With PBEsol, we obtain for HfSc5Rh4In6 in Amm2 (remark: doubtful) a formation energy referenced to the P-62m phases of Hf3Rh2In3 and Sc3Rh2In3 of -3.091 meV per atom.